Cs2LiScF6 in Fm-3m was studied in DD-r2SCANH with spin-orbit coupling, where its excess of the least direct gap over the band gap by DD-r2SCANH equals 0.00 eV. yellow-phase CsPbI3 was studied in r2SCAN+rVV10, where its density equals 5.39 g/cm³ and its cohesive energy equals 2.84 eV/atom.